Computed values

With r2SCAN+rVV10, we obtain for orthorhombic Sr5Si2P6 (space group Pbam, #55) a rms displacement at 298 K (P, a) of 0.086 Å, a rms displacement at 298 K (P, b) of 0.088 Å and a rms displacement at 298 K (P, c) of 0.092 Å.
Calculations on SrPtAs (space group P63/mmc) with r2SCAN yield a rms displacement at 298 K (Sr, c) of 0.096 Å, a rms displacement at 298 K (Sr, perpendicular to c) of 0.101 Å, a rms displacement at 298 K (Pt, c) of 0.103 Å, a rms displacement at 298 K (Pt, perpendicular to c) of 0.098 Å, a rms displacement at 298 K (As, c) of 0.143 Å and a rms displacement at 298 K (As, perpendicular to c) of 0.088 Å.
Calculations on triclinic BaCrP2O7 (space group P-1, #2) with r2SCAN+U yield a rms displacement at 298 K (P, a) of 0.081 Å, a rms displacement at 298 K (P, b) of 0.095 Å, a rms displacement at 298 K (P, c) of 0.074 Å, a rms displacement at 298 K (O, a) of 0.107 Å, a rms displacement at 298 K (O, b) of 0.120 Å and a rms displacement at 298 K (O, c) of 0.095 Å.
Calculations on orthorhombic KHo2CuSe4 (space group Cmcm, #63) with r2SCAN+rVV10 yield a rms displacement at 298 K (K, a) of 0.110 Å, a rms displacement at 298 K (K, b) of 0.116 Å, a rms displacement at 298 K (K, c) of 0.163 Å, a rms displacement at 298 K (Ho, a) of 0.084 Å, a rms displacement at 298 K (Ho, b) of 0.095 Å and a rms displacement at 298 K (Ho, c) of 0.092 Å.
With r2SCAN+U, we obtain for monoclinic Ag5Cr2F12 (space group C2/m, #12) a rms displacement at 298 K (Ag, a) of 0.128 Å, a rms displacement at 298 K (Ag, b) of 0.136 Å, a rms displacement at 298 K (Ag, c) of 0.161 Å, a rms displacement at 298 K (Cr, a) of 0.115 Å, a rms displacement at 298 K (Cr, b) of 0.087 Å and a rms displacement at 298 K (Cr, c) of 0.125 Å.
With r2SCAN+rVV10, we obtain for Ag2BeSnTe4 (space group I-42m) a rms displacement at 298 K (Ag, c) of 0.163 Å, a rms displacement at 298 K (Ag, perpendicular to c) of 0.178 Å, a rms displacement at 298 K (Be, c) of 0.131 Å, a rms displacement at 298 K (Be, perpendicular to c) of 0.128 Å, a rms displacement at 298 K (Sn, c) of 0.123 Å and a rms displacement at 298 K (Sn, perpendicular to c) of 0.113 Å.
With r2SCAN+U, we obtain for rhombohedral NiMn2Ti3(PO4)6 (space group R3, #146) a rms displacement at 298 K (P, c) of 0.072 Å, a rms displacement at 298 K (P, perpendicular to c) of 0.063 Å, a rms displacement at 298 K (O, c) of 0.096 Å and a rms displacement at 298 K (O, perpendicular to c) of 0.098 Å.
Calculations on orthorhombic Ca2MnO3 (space group Immm, #71) with r2SCAN+U yield a rms displacement at 298 K (O, a) of 0.080 Å, a rms displacement at 298 K (O, b) of 0.090 Å and a rms displacement at 298 K (O, c) of 0.078 Å.